With LDA, we obtain for an isolated sheet of In$_{2}$SeS (remark: doubtful) an ionization potential of 6.46 eV.
With PET-OMat-S (machine-learned potential), we obtain for MgZnSSe (P3m1, no. 156) a lowest optical phonon at the zone centre (negative if imaginary) of 69.65 cm⁻¹.
Calculations on Sn$_{2}$S$_{3}$Se (Cm, no. 8) (+1.5% biaxial strain in the (100) plane, other dimensions held) with PBEsol+D3(BJ) yield a computed smallest direct gap of 0.990 eV.
With PBEsol, we obtain for TaAl (P4/mmm, no. 123) a volume of 16.4 Å³/atom.